Calculated properties

Compound & Symmetry & Functional & Surface energy [J/m²] \\
\hline
ordered Zr$_{0.75}$Ti$_{0.25}$O$_{2}$ (211) surface & P2$_{1}$/c & r²SCAN+rVV10 & 1.32 \\
SnBi$_{12}$O$_{20}$ (301) surface & I23 & r²SCAN & 0.60 \\